Relaxed structures from a DFT study of Pt on Al's site in Al7BN8 (Cm)

They can include metastable forms and reference structures, such as a clean host or a free molecule. Learned potentials proposed many of the starting structures, and made any amorphous part.

A periodic cell (Al104B15N120Pt, charge -2, atomic moments summing to 0.8 μB), relaxed in r2SCAN:
240
Lattice="9.7746 -9.1373 5.2844 -9.7746 -9.1373 -5.2844 4.8652 -9.1373 -10.5552" pbc="T T T"
Al 0.058 -22.852 -13.141
Al 0.055 -19.791 -13.142
N -1.85 -19.722 -13.068
Al 0.022 -16.787 -13.135
Al -4.8 -16.734 -13.126
Al 0.026 -13.695 -13.139
N -1.828 -17.028 -12.742
Al -2.402 -15.238 -12.351
N 0.812 -21.324 -12.294
N 0.661 -18.295 -12.265
N -4.254 -15.213 -12.254
N 0.8 -15.234 -12.301
B -2.434 -18.296 -12.189
N 2.969 -21.31 -10.687
N 2.965 -15.228 -10.683
N -1.917 -12.157 -10.654
N 3.121 -24.343 -10.556
N -1.927 -18.332 -10.575
Al -0.032 -18.287 -10.558
Al -4.896 -15.222 -10.553
Al 0.085 -15.229 -10.554
Al -0.021 -12.175 -10.561
Al 0.118 -21.322 -10.537
N 3.124 -18.269 -10.539
N -1.782 -15.205 -10.549
N 3.131 -12.184 -10.544
Al 2.496 -22.87 -9.651
Al 2.486 -19.763 -9.653
Al 2.471 -16.781 -9.659
Al -2.401 -16.711 -9.663
Al -2.407 -13.727 -9.658
N 0.599 -13.681 -9.65
Al 2.479 -13.671 -9.66
Al 2.5 -10.685 -9.66
N 5.334 -25.891 -9.626
N 5.466 -22.797 -9.635
N 0.608 -19.778 -9.633
N 5.48 -19.813 -9.636
N 0.591 -16.777 -9.649
N -4.286 -16.726 -9.634
N 5.486 -16.723 -9.641
N -4.288 -13.718 -9.633
N 5.485 -13.732 -9.641
N 0.617 -10.681 -9.644
N 5.488 -10.633 -9.634
Al 4.953 -22.852 -7.856
Al 0.062 -19.816 -7.86
Al 4.948 -19.783 -7.857
Al 9.828 -19.806 -7.856
Al 4.944 -16.761 -7.864
Al 0.055 -16.739 -7.872
Al 9.834 -16.741 -7.856
Al -4.822 -13.683 -7.86
Al 0.058 -13.712 -7.873
Al 4.947 -13.695 -7.866
Al -4.836 -10.655 -7.855
Al 4.961 -10.666 -7.857
Al 0.073 -10.642 -7.87
N 3.028 -22.967 -7.801
N 7.918 -19.885 -7.796
N 3.027 -19.671 -7.806
N 3.025 -16.876 -7.817
N -1.861 -16.62 -7.802
N 7.915 -16.623 -7.801
N -1.859 -13.823 -7.802
N 7.914 -13.845 -7.799
N 3.029 -13.58 -7.818
N -6.749 -10.794 -7.829
N 3.035 -10.781 -7.811
N -1.841 -10.53 -7.808
N 3.027 -7.478 -7.775
N 7.902 -22.607 -7.735
N 0.653 -21.322 -6.991
Al 2.495 -21.324 -6.988
N 5.689 -21.302 -7.006
B 7.344 -21.316 -6.992
N 10.422 -21.318 -6.992
N 0.807 -18.275 -7.027
B 2.444 -18.28 -7.008
N 5.536 -18.266 -6.996
Al 7.38 -18.264 -6.976
N 10.585 -18.273 -7.016
N -4.072 -15.223 -7.019
B -2.44 -15.225 -7.005
N 0.645 -15.226 -7.012
Al 2.487 -15.227 -7.008
N 5.702 -15.23 -7.023
B 7.34 -15.228 -7.007
N 10.422 -15.228 -6.999
B -7.319 -12.17 -7.004
N -4.236 -12.171 -6.997
Al -2.394 -12.171 -6.991
N 0.816 -12.178 -7.031
B 2.452 -12.167 -7.016
N 5.536 -12.191 -6.997
Al 7.38 -12.197 -6.979
N 5.684 -9.155 -6.982
N -4.038 -9.132 -7.028
B -2.428 -9.134 -7.007
N 0.663 -9.139 -6.995
Al 2.506 -9.133 -6.982
N 2.971 -18.277 -5.423
N 12.754 -18.278 -5.412
N -1.916 -15.224 -5.405
N 7.874 -15.234 -5.401
N -6.801 -12.193 -5.408
N 2.975 -12.171 -5.433
N -1.887 -9.136 -5.406
N 2.974 -6.088 -5.388
N 3.128 -21.319 -5.263
Al 5.006 -21.31 -5.255
Al 0.118 -18.276 -5.268
Al 4.874 -18.269 -5.281
N 8.026 -18.265 -5.251
Al 9.909 -18.267 -5.252
Al -0.016 -15.226 -5.294
N 3.129 -15.227 -5.289
Al 5.008 -15.231 -5.266
Al 9.78 -15.231 -5.274
Al -4.906 -12.165 -5.28
N -1.75 -12.177 -5.269
Al 0.122 -12.175 -5.275
Al 4.876 -12.191 -5.283
N -6.574 -9.225 -5.331
Al -9.735 -9.126 -5.288
Al -4.77 -9.144 -5.265
Al 0.002 -9.135 -5.281
Al 0.129 -6.089 -5.255
N 8.014 -12.199 -5.245
N 3.126 -9.138 -5.246
Al 5.005 -9.144 -5.241
N 0.605 -19.822 -4.369
Al 2.488 -19.829 -4.372
N 5.488 -19.759 -4.353
Al 7.372 -19.751 -4.359
Al -2.394 -16.783 -4.372
N 5.505 -16.774 -4.368
Al 7.385 -16.778 -4.362
N 0.602 -16.724 -4.383
Al 2.486 -16.721 -4.395
N 10.412 -16.723 -4.355
Al 12.318 -16.709 -4.363
N -4.278 -13.675 -4.368
Al -2.397 -13.663 -4.377
N 0.602 -13.724 -4.388
Al 2.482 -13.721 -4.425
N 5.506 -13.688 -4.369
Al 7.383 -13.69 -4.363
N 10.384 -13.729 -4.351
N -4.245 -10.693 -4.356
Al -2.383 -10.686 -4.373
Al -7.262 -10.575 -4.365
N 0.616 -10.636 -4.363
Al 2.496 -10.632 -4.364
N -4.241 -7.605 -4.364
Al -2.38 -7.586 -4.37
N 0.616 -7.638 -4.356
Al 2.497 -7.642 -4.362
N 0.614 -4.541 -4.356
Al 2.496 -4.533 -4.365
N 5.476 -10.704 -4.341
Al 7.361 -10.73 -4.325
Pt -7.091 -7.185 -4.112
Al 0.076 -16.756 -2.593
Al 9.864 -16.761 -2.58
Al 4.954 -16.742 -2.586
N 3.045 -16.634 -2.591
N 3.039 -13.769 -2.634
Al 0.066 -13.685 -2.602
Al 4.95 -13.726 -2.591
Al 9.844 -13.697 -2.574
Al 0.08 -10.673 -2.583
Al 4.944 -10.66 -2.565
Al 0.074 -7.601 -2.58
Al 4.958 -7.623 -2.576
Al 0.07 -4.577 -2.581
N -1.845 -16.875 -2.535
N 7.947 -16.872 -2.524
N -1.849 -13.569 -2.539
N 7.927 -13.586 -2.516
N -1.831 -10.782 -2.531
N 7.917 -10.804 -2.494
N 3.031 -10.531 -2.511
N 3.041 -7.738 -2.517
N -1.837 -7.491 -2.525
N -1.845 -4.695 -2.528
N 3.04 -4.449 -2.524
N 0.801 -15.212 -1.785
B 2.456 -15.163 -1.809
N 0.664 -18.265 -1.733
Al 2.51 -18.244 -1.69
Al -2.374 -15.222 -1.716
N 5.56 -15.235 -1.728
Al 7.392 -15.235 -1.7
N 10.591 -15.225 -1.726
B 12.226 -15.235 -1.713
B -2.426 -12.18 -1.727
N 0.661 -12.183 -1.725
Al 2.503 -12.199 -1.693
N 5.7 -12.194 -1.727
B 7.334 -12.19 -1.702
Al -2.377 -9.141 -1.711
N 0.824 -9.135 -1.739
B 2.455 -9.142 -1.717
N 5.539 -9.14 -1.714
Al 7.38 -9.138 -1.705
B -2.44 -6.092 -1.729
N 0.662 -6.089 -1.717
Al 2.503 -6.089 -1.705
Al -2.38 -3.044 -1.713
N 0.82 -3.043 -1.745
N 3.01 -15.009 -0.425
N 7.864 -12.193 -0.111
N 2.982 -9.137 -0.12
Al 0.161 -15.215 0.007
Al 4.841 -15.245 -0.011
N 8.029 -15.228 0.029
Al 0.008 -12.18 -0.004
N 3.121 -12.186 0.044
Al 4.987 -12.2 0.031
Al 9.761 -12.187 0.008
Al 0.134 -9.135 0.019
Al 4.88 -9.144 0.004
N 8.015 -9.139 0.021
Al -0.003 -6.089 -0.003
N 3.138 -6.095 0.021
Al 5.014 -6.088 0.023
Al 0.148 -3.036 0.019
Al 2.498 -13.759 0.944
N 5.488 -13.744 0.923
Al 7.363 -13.748 0.918
Al 2.497 -10.701 0.922
N 5.501 -10.642 0.918
Al 7.38 -10.634 0.913
Al 2.501 -7.584 0.911
N 5.498 -7.641 0.917
Al 2.502 -4.595 0.907
Al 9.855 -10.639 2.701
N 7.934 -10.536 2.751
B 7.355 -9.136 3.562

A periodic cell (Al104B15N120Pt, atomic moments summing to 0.8 μB), relaxed in r2SCAN with forces of up to 0.10 eV/Å left:
240
Lattice="9.7746 -9.1373 5.2844 -9.7746 -9.1373 -5.2844 4.8652 -9.1373 -10.5552" pbc="T T T"
Al 0.057 -22.871 -13.143
Al 0.058 -19.821 -13.134
N -1.855 -19.747 -13.059
Al -4.814 -16.768 -13.132
Al 0.078 -16.828 -13.108
N -1.801 -17.118 -12.782
N 0.816 -21.348 -12.297
N 0.68 -18.337 -12.256
N 0.862 -15.302 -12.285
N -4.232 -15.248 -12.253
B -2.422 -18.377 -12.204
Al -2.408 -15.433 -12.226
N 2.975 -21.33 -10.688
N 2.98 -15.248 -10.674
N -1.953 -12.126 -10.704
N 3.125 -24.364 -10.552
N -1.918 -18.347 -10.587
Al -0.02 -18.312 -10.55
Al 0.12 -15.254 -10.551
Al -0.023 -12.204 -10.598
N 3.099 -12.2 -10.564
Al 0.123 -21.34 -10.539
N 3.135 -18.292 -10.534
Al -4.906 -15.243 -10.549
N -1.762 -15.226 -10.522
N 5.496 -22.815 -9.655
Al 2.482 -19.783 -9.656
Al 2.48 -16.803 -9.657
Al -2.423 -13.744 -9.654
N 0.581 -13.691 -9.662
Al 2.474 -13.688 -9.664
N 0.591 -10.71 -9.669
Al 2.483 -10.704 -9.668
N 5.378 -25.899 -9.628
Al 2.504 -22.883 -9.646
N 0.612 -19.8 -9.63
N 5.481 -19.831 -9.637
N 0.598 -16.8 -9.644
N -4.277 -16.74 -9.636
Al -2.393 -16.747 -9.629
N 5.492 -16.735 -9.639
N -4.293 -13.731 -9.64
N 5.483 -13.732 -9.645
N 5.472 -10.64 -9.634
N 8.081 -23.547 -8.265
Al 5.007 -22.876 -7.865
Al 9.828 -19.854 -7.851
Al 0.067 -19.828 -7.859
Al 4.915 -19.759 -7.879
Al 0.061 -16.754 -7.866
Al 4.938 -16.761 -7.867
Al 9.842 -16.755 -7.863
Al -4.823 -13.693 -7.853
Al 0.057 -13.723 -7.877
Al 4.941 -13.705 -7.87
Al 0.076 -10.658 -7.876
Al 4.941 -10.689 -7.856
N 3.075 -22.965 -7.797
N 3.024 -19.683 -7.806
N 3.024 -16.891 -7.814
N -1.855 -16.633 -7.793
N 7.923 -16.624 -7.809
N 7.915 -13.856 -7.8
N -1.861 -13.825 -7.817
N 3.022 -13.59 -7.826
N -6.744 -10.762 -7.786
N 3.02 -10.796 -7.822
Al -4.834 -10.66 -7.844
N -1.843 -10.536 -7.794
N 3.034 -7.494 -7.789
N 7.872 -19.921 -7.735
N 10.34 -21.436 -7.058
N 0.664 -21.333 -6.992
Al 2.499 -21.332 -6.982
N 5.726 -21.266 -6.979
N 0.809 -18.288 -7.022
B 2.437 -18.285 -7.006
N 5.532 -18.272 -6.997
N 10.565 -18.308 -7.019
Al 7.367 -18.205 -6.963
N -4.072 -15.232 -7.023
B -2.444 -15.237 -7.004
N 0.645 -15.235 -7.016
Al 2.485 -15.237 -7.011
N 5.702 -15.238 -7.026
B 7.336 -15.226 -7.006
N 10.424 -15.246 -6.999
B -7.325 -12.163 -6.989
N -4.234 -12.178 -6.998
Al -2.394 -12.184 -6.986
N 0.81 -12.192 -7.038
B 2.443 -12.183 -7.022
N 5.53 -12.206 -7
Al 7.372 -12.224 -6.972
N 5.688 -9.182 -6.991
N -4.059 -9.131 -7.022
B -2.426 -9.132 -6.994
N 0.663 -9.15 -7.007
Al 2.504 -9.147 -6.986
B 7.18 -20.901 -6.766
N 2.968 -18.286 -5.419
N 12.736 -18.29 -5.411
N -1.918 -15.23 -5.412
N 7.874 -15.24 -5.406
N -6.797 -12.156 -5.397
N 2.972 -12.18 -5.44
N -1.894 -9.144 -5.407
N 2.976 -6.093 -5.389
Al 0.111 -18.286 -5.265
Al 4.862 -18.273 -5.28
Al 9.899 -18.278 -5.255
Al -0.018 -15.233 -5.298
N 3.128 -15.235 -5.293
Al 5.006 -15.235 -5.272
Al 9.778 -15.239 -5.277
Al -4.9 -12.176 -5.279
N -1.755 -12.185 -5.267
Al 0.12 -12.184 -5.279
Al 4.872 -12.199 -5.288
Al -9.76 -9.134 -5.284
Al -4.754 -9.131 -5.258
Al 0.005 -9.147 -5.289
N 3.134 -9.146 -5.256
Al 0.152 -6.102 -5.265
N 3.117 -21.314 -5.246
Al 4.973 -21.318 -5.216
N 8.015 -18.265 -5.248
N 8.02 -12.212 -5.248
Al 5.012 -9.16 -5.247
N -6.634 -9.097 -5.242
N 0.603 -19.824 -4.354
Al 2.479 -19.818 -4.35
Al -2.396 -16.791 -4.38
N 5.504 -16.784 -4.38
Al 7.382 -16.771 -4.36
N 0.595 -16.733 -4.384
Al 2.476 -16.726 -4.41
N 10.399 -16.737 -4.36
Al 12.294 -16.725 -4.366
N -4.277 -13.681 -4.368
Al -2.395 -13.675 -4.377
N 0.602 -13.734 -4.393
Al 2.482 -13.729 -4.431
N 5.509 -13.693 -4.381
Al 7.383 -13.696 -4.365
N 10.396 -13.745 -4.352
N -4.269 -10.685 -4.362
Al -2.389 -10.696 -4.372
N 0.617 -10.645 -4.371
Al 2.498 -10.639 -4.377
N 0.624 -7.652 -4.364
Al 2.501 -7.658 -4.365
N -4.234 -7.593 -4.36
Al -2.355 -7.589 -4.367
N 0.613 -4.549 -4.358
Al 2.489 -4.538 -4.357
N 5.486 -19.765 -4.344
Al 7.364 -19.714 -4.311
N 5.484 -10.714 -4.349
Al 7.367 -10.745 -4.328
Al -7.288 -10.579 -4.338
Pt -6.961 -7.274 -4.159
Al -4.773 -4.749 -2.697
Al 0.059 -16.769 -2.601
Al 9.864 -16.769 -2.582
Al 4.954 -16.746 -2.607
N 3.037 -16.637 -2.6
N 3.047 -13.779 -2.635
Al 0.075 -13.698 -2.609
Al 4.962 -13.723 -2.61
Al 9.851 -13.703 -2.578
Al 0.086 -10.685 -2.593
Al 4.955 -10.661 -2.577
Al 0.093 -7.615 -2.585
Al 4.958 -7.636 -2.576
Al 0.078 -4.587 -2.578
N -1.859 -16.896 -2.537
N 7.945 -16.887 -2.526
N -1.842 -13.59 -2.539
N 7.938 -13.591 -2.522
N -1.827 -10.808 -2.534
N 7.926 -10.809 -2.501
N 3.041 -10.53 -2.525
N 3.043 -7.743 -2.517
N -1.814 -7.521 -2.523
N -1.835 -4.725 -2.534
N 3.04 -4.436 -2.516
B 2.468 -15.218 -1.851
N 0.808 -15.232 -1.791
N 5.578 -15.243 -1.77
N 0.648 -18.272 -1.726
Al 2.486 -18.22 -1.682
Al -2.375 -15.238 -1.717
Al 7.407 -15.24 -1.713
N 10.612 -15.232 -1.738
B 12.24 -15.24 -1.713
B -2.422 -12.201 -1.733
N 0.673 -12.194 -1.728
Al 2.515 -12.185 -1.731
N 5.714 -12.194 -1.747
B 7.348 -12.194 -1.715
Al -2.357 -9.17 -1.707
N 0.834 -9.15 -1.741
Al 7.383 -9.154 -1.702
B 2.459 -9.148 -1.724
N 5.543 -9.149 -1.713
B -2.405 -6.137 -1.716
N 0.669 -6.1 -1.718
Al 2.507 -6.089 -1.705
Al -2.421 -3.097 -1.734
N 0.82 -3.046 -1.739
N 3.043 -15.083 -0.464
Al 4.909 -15.229 -0.059
N 7.883 -12.184 -0.122
N 2.981 -9.146 -0.11
Al 0.145 -15.238 -0.009
N 8.056 -15.249 0.009
Al 0.001 -12.189 -0.018
N 3.148 -12.176 0.022
Al 5.032 -12.205 0.009
Al 9.775 -12.186 0.006
N 8.01 -9.151 0.025
Al 0.141 -9.141 0.012
Al 4.879 -9.148 0.001
Al 0.008 -6.098 -0.002
N 3.139 -6.085 0.021
Al 5.016 -6.093 0.021
Al 0.124 -3.045 0.014
Al 2.493 -13.747 0.738
N 5.581 -13.749 0.845
Al 7.431 -13.752 0.888
Al 2.485 -10.705 0.909
N 5.48 -10.651 0.926
Al 7.374 -10.643 0.912
Al 2.505 -7.579 0.905
N 5.497 -7.647 0.913
Al 2.5 -4.587 0.909
Al 9.834 -10.654 2.709
N 7.904 -10.566 2.758
B 7.34 -9.158 3.556

A periodic cell (Al104B15N120Pt, charge +2, atomic moments summing to 0.8 μB), relaxed in r2SCAN with forces of up to 0.12 eV/Å left:
240
Lattice="9.7746 -9.1373 5.2844 -9.7746 -9.1373 -5.2844 4.8652 -9.1373 -10.5552" pbc="T T T"
Al 0.061 -22.881 -13.137
Al 0.055 -19.831 -13.125
N -1.866 -19.737 -13.064
Al -4.793 -16.764 -13.119
Al 0.112 -16.808 -13.042
N -1.805 -17.108 -12.808
N 0.814 -21.352 -12.291
N 0.671 -18.34 -12.251
N 0.862 -15.284 -12.268
N -4.223 -15.243 -12.255
B -2.461 -18.41 -12.221
Al -2.406 -15.399 -12.218
N 2.975 -21.342 -10.68
N 2.976 -15.245 -10.67
N -1.952 -12.124 -10.699
N -1.917 -18.328 -10.634
Al -0.022 -12.196 -10.587
N 3.095 -12.194 -10.557
N 3.166 -24.394 -10.531
Al 0.128 -21.348 -10.532
Al -0.011 -18.317 -10.535
N 3.132 -18.295 -10.528
Al -4.909 -15.242 -10.545
N -1.755 -15.223 -10.527
Al 0.127 -15.241 -10.526
Al 2.473 -13.682 -9.652
N 0.594 -10.7 -9.66
Al 2.484 -10.698 -9.658
N 5.63 -25.874 -9.617
Al 2.511 -22.895 -9.641
N 5.509 -22.816 -9.643
N 0.611 -19.805 -9.627
Al 2.484 -19.788 -9.648
N 5.482 -19.834 -9.633
N 0.596 -16.8 -9.64
Al 2.482 -16.803 -9.648
N -4.277 -16.739 -9.64
Al -2.397 -16.738 -9.626
N 5.489 -16.734 -9.636
N -4.293 -13.733 -9.639
Al -2.423 -13.739 -9.648
N 0.581 -13.68 -9.649
N 5.48 -13.73 -9.642
N 5.469 -10.639 -9.629
N 8.113 -23.613 -8.3
Al 4.999 -22.864 -7.854
Al 0.067 -19.827 -7.855
Al 4.914 -19.756 -7.876
Al 0.062 -16.754 -7.859
Al 4.936 -16.761 -7.865
Al 9.845 -16.755 -7.855
Al -4.828 -13.7 -7.853
Al 0.055 -13.722 -7.866
Al 4.937 -13.707 -7.866
Al -4.832 -10.676 -7.857
Al 0.074 -10.658 -7.867
Al 4.924 -10.7 -7.851
N 3.076 -22.97 -7.793
Al 9.831 -19.844 -7.843
N 3.024 -19.685 -7.801
N 3.022 -16.89 -7.806
N -1.855 -16.634 -7.797
N 7.925 -16.622 -7.806
N 7.917 -13.856 -7.8
N -1.863 -13.826 -7.815
N 3.02 -13.588 -7.815
N -6.742 -10.775 -7.79
N 3.014 -10.797 -7.812
N -1.85 -10.531 -7.783
N 3.064 -7.508 -7.813
N 7.874 -19.919 -7.73
N 10.335 -21.431 -7.051
N 0.663 -21.336 -6.993
Al 2.497 -21.331 -6.981
N 5.73 -21.268 -6.978
N 0.81 -18.289 -7.019
B 2.436 -18.284 -7.005
N 5.531 -18.271 -6.996
N 10.578 -18.304 -7.003
Al 7.364 -18.202 -6.962
N -4.074 -15.234 -7.023
B -2.447 -15.237 -7.003
N 0.644 -15.235 -7.009
Al 2.483 -15.236 -7.003
N 5.701 -15.237 -7.026
B 7.333 -15.229 -7.004
N 10.432 -15.25 -6.984
B -7.332 -12.184 -6.996
N -4.238 -12.183 -6.997
Al -2.397 -12.189 -6.98
N 0.807 -12.191 -7.028
B 2.437 -12.189 -7.013
N 5.529 -12.204 -6.998
Al 7.368 -12.236 -6.968
Al 2.494 -9.15 -6.984
N 5.688 -9.186 -6.999
N -4.073 -9.132 -7.033
B -2.438 -9.132 -7.003
N 0.65 -9.145 -6.995
B 7.182 -20.893 -6.758
N 2.968 -18.289 -5.414
N 12.773 -18.271 -5.386
N -1.918 -15.233 -5.411
N 7.866 -15.236 -5.403
N -6.796 -12.169 -5.401
N 2.968 -12.182 -5.422
N -1.951 -9.131 -5.389
N 2.974 -6.099 -5.395
Al 0.11 -18.287 -5.266
Al 4.862 -18.274 -5.282
Al 9.885 -18.279 -5.251
Al -0.021 -15.235 -5.295
N 3.128 -15.235 -5.28
Al 5.005 -15.233 -5.275
Al 9.765 -15.239 -5.273
Al -4.896 -12.197 -5.279
N -1.76 -12.191 -5.259
Al 0.116 -12.188 -5.271
Al 4.868 -12.194 -5.286
N 8.024 -12.206 -5.25
Al -4.722 -9.175 -5.283
Al -9.726 -9.132 -5.278
N -6.637 -9.145 -5.266
Al -0.021 -9.143 -5.28
N 3.126 -9.144 -5.257
Al 0.133 -6.106 -5.264
N 3.115 -21.322 -5.245
Al 4.972 -21.321 -5.215
N 8.008 -18.264 -5.245
Al 4.999 -9.157 -5.243
N 0.602 -19.824 -4.35
Al 2.476 -19.826 -4.363
Al -2.401 -16.791 -4.379
N 5.497 -16.782 -4.378
Al 7.374 -16.77 -4.362
N 0.597 -16.735 -4.38
Al 2.473 -16.731 -4.417
N 10.384 -16.738 -4.353
Al 12.258 -16.732 -4.361
N 10.404 -13.755 -4.35
N -4.277 -13.689 -4.362
Al -2.397 -13.685 -4.371
N 0.603 -13.737 -4.38
Al 2.479 -13.736 -4.419
N 5.503 -13.689 -4.381
Al 7.381 -13.691 -4.367
N -4.279 -10.696 -4.353
Al -2.391 -10.713 -4.358
N 5.489 -10.706 -4.355
N 0.599 -10.641 -4.368
Al 2.483 -10.635 -4.376
N 0.604 -7.652 -4.362
Al 2.486 -7.659 -4.364
Al -2.394 -7.578 -4.357
N 0.595 -4.553 -4.36
Al 2.477 -4.545 -4.36
N 5.485 -19.767 -4.348
Al 7.361 -19.713 -4.307
Al -7.307 -10.651 -4.334
Al 7.368 -10.74 -4.336
N -4.428 -7.575 -4.348
Pt -6.882 -7.434 -4.243
Al -4.76 -4.737 -2.69
Al 0.049 -16.776 -2.608
Al 9.847 -16.771 -2.576
Al 4.951 -16.744 -2.615
N 3.029 -16.641 -2.583
N 3.046 -13.813 -2.59
Al 0.069 -13.698 -2.604
Al 4.97 -13.713 -2.615
Al 9.853 -13.705 -2.578
Al 0.081 -10.687 -2.585
Al 4.952 -10.654 -2.581
Al 0.075 -7.619 -2.584
Al 4.952 -7.635 -2.575
Al 0.072 -4.59 -2.575
N -1.857 -16.898 -2.531
N 7.929 -16.887 -2.521
N -1.842 -13.599 -2.526
N 7.937 -13.588 -2.523
N -1.835 -10.814 -2.525
N 7.925 -10.8 -2.509
N 3.036 -10.537 -2.527
N 3.035 -7.748 -2.52
N -1.857 -7.52 -2.528
N -1.843 -4.721 -2.528
N 3.03 -4.441 -2.518
B 2.438 -15.252 -1.861
N 0.814 -15.244 -1.788
N 5.571 -15.24 -1.773
N 0.646 -18.274 -1.723
Al 2.47 -18.256 -1.739
Al -2.368 -15.247 -1.704
Al 7.406 -15.234 -1.723
N 10.61 -15.239 -1.736
B 12.243 -15.233 -1.709
B -2.423 -12.21 -1.724
N 0.672 -12.2 -1.721
Al 2.511 -12.18 -1.72
N 5.712 -12.189 -1.749
B 7.348 -12.187 -1.719
Al -2.358 -9.182 -1.695
N 0.822 -9.15 -1.74
B 2.451 -9.145 -1.723
N 5.539 -9.147 -1.713
Al 7.38 -9.149 -1.699
B -2.406 -6.121 -1.701
N 0.654 -6.106 -1.718
Al 2.495 -6.098 -1.705
Al -2.425 -3.09 -1.724
N 0.818 -3.049 -1.736
N 3.041 -15.103 -0.434
Al 4.937 -15.16 -0.077
N 7.881 -12.174 -0.126
N 2.977 -9.149 -0.112
N 8.017 -15.251 0.014
Al 0.173 -15.223 -0.01
Al 0.001 -12.187 -0.013
N 3.155 -12.182 0.031
Al 5.042 -12.18 0.01
Al 9.774 -12.182 0.004
Al 0.141 -9.142 0.018
Al 4.876 -9.142 0.002
N 8.011 -9.147 0.026
Al 0.005 -6.099 0.003
N 3.135 -6.091 0.018
Al 5.012 -6.099 0.022
Al 0.112 -3.052 0.013
Al 2.496 -13.727 0.769
N 5.59 -13.724 0.853
Al 7.442 -13.731 0.893
Al 2.486 -10.7 0.915
N 5.481 -10.639 0.934
Al 7.374 -10.632 0.917
Al 2.502 -7.583 0.907
N 5.495 -7.647 0.92
Al 2.495 -4.605 0.913
Al 9.826 -10.662 2.709
N 7.904 -10.561 2.768
B 7.35 -9.152 3.559

A periodic cell (Al41B6N48Pt, charge -2, atomic moments summing to 0.7 μB), relaxed in r2SCAN with forces of up to 0.36 eV/Å left:
96
Lattice="9.7657 0 0.0055 4.8829 -9.1373 0.0027 -0.0177 0 -10.5579" pbc="T T T"
Al 4.862 -3.051 -10.552
N 8.09 -9.127 -10.538
Al 9.965 -9.115 -10.522
Al 9.749 -6.155 -10.523
Al 5.016 -6.106 -10.55
Al 9.888 -3.057 -10.526
N 8.016 -3.038 -10.542
Al 7.382 -4.567 -9.671
Al 7.363 -1.566 -9.657
N 5.01 -7.674 -9.63
N 10.582 -7.622 -9.642
Al 12.502 -7.583 -9.649
Al 2.471 -4.591 -9.649
N 10.36 -4.603 -9.631
N 5.493 -4.547 -9.644
N 5.492 -1.563 -9.632
N 10.386 -1.502 -9.631
Al 2.502 -1.427 -9.617
Pt 7.646 -7.216 -9.413
Al 9.837 -7.647 -7.91
Al 4.952 -4.598 -7.871
Al 9.823 -4.571 -7.86
Al 4.953 -1.524 -7.856
Al 9.84 -1.532 -7.855
Al 4.955 -7.623 -7.836
N 3.033 -4.705 -7.8
N 7.914 -4.397 -7.783
N 7.926 -1.631 -7.817
N 3.044 -1.441 -7.778
N 12.791 -7.471 -7.7
N 7.972 -7.894 -7.462
Al 12.261 -9.134 -6.971
N 5.541 -6.096 -6.988
Al 7.387 -6.121 -7.011
N 10.569 -6.101 -7.016
B 12.207 -6.133 -6.993
Al 2.497 -3.069 -6.984
N 5.698 -3.055 -7.018
B 7.338 -3.053 -7.01
N 10.42 -3.055 -6.992
N 0.817 -0.027 -6.981
N 5.55 -0.024 -6.99
B 2.463 -0.035 -6.894
N 12.739 -6.095 -5.371
N 7.859 -3.032 -5.422
Al 4.871 -6.099 -5.282
N 8.007 -6.083 -5.258
Al 9.879 -6.104 -5.268
Al 9.755 -3.057 -5.279
Al 4.995 -3.049 -5.267
N 2.977 -0.058 -5.306
Al 4.872 -0.013 -5.282
N 3.121 -3.058 -5.246
Al 0.118 -0.017 -5.243
N 8.011 -0.011 -5.24
Al 12.257 -7.652 -4.359
N 5.491 -7.596 -4.364
Al 7.375 -7.59 -4.379
N 10.378 -7.648 -4.367
Al 2.488 -4.55 -4.362
N 5.482 -4.593 -4.371
Al 7.362 -4.582 -4.418
N 10.379 -4.554 -4.364
N 5.49 -1.514 -4.352
Al 7.369 -1.502 -4.369
Al 2.485 -1.583 -4.321
N 10.371 -1.57 -4.343
Al 4.954 -7.624 -2.58
Al 9.837 -7.603 -2.588
N 7.927 -7.483 -2.567
Al 4.945 -4.552 -2.587
N 7.917 -4.635 -2.623
Al 9.828 -4.588 -2.581
Al 4.945 -1.535 -2.57
Al 9.838 -1.518 -2.569
N 12.808 -7.74 -2.527
N 3.034 -4.428 -2.532
N 3.031 -1.647 -2.49
N 7.923 -1.413 -2.541
N 5.697 -6.082 -1.779
B 7.347 -6.021 -1.815
N 5.709 -0.006 -1.763
Al 7.398 -9.079 -1.668
N 10.432 -6.1 -1.728
Al 12.264 -6.085 -1.704
Al 7.388 -3.052 -1.71
B 2.457 -3.03 -1.698
N 5.543 -3.047 -1.714
N 10.587 -3.05 -1.73
N 0.673 -0.001 -1.723
B 7.336 -0.032 -1.721
N 7.921 -5.865 -0.422
N 7.853 -0.077 -0.195
N 2.982 -3.017 -0.11
N 12.907 -6.011 -0.017
Al 9.741 -0.038 -0.014
